We ran HSE06 on Hf<sub>3</sub>CoSi<sub>3</sub> (space group No. 12) (remark: doubtful: it includes the strain energy of another functional's geometry) and found that its heat of formation is -0.8 eV atom⁻¹. We ran PET-OMAD-S (machine-learned potential) on LiInSe<sub>2</sub> (LISe) (space group No. 166) and found that its heat of formation is -0.8 eV atom⁻¹. When TaMoS<sub>4</sub> (space group No. 51) is calculated with r2SCAN (remark: doubtful: it includes the strain energy of another functional's geometry), the heat of formation is -1.1 eV atom⁻¹. When MnV<sub>5</sub>B<sub>8</sub> (space group No. 5) is calculated with HSE06 (remark: doubtful), the heat of formation is -0.8 eV atom⁻¹.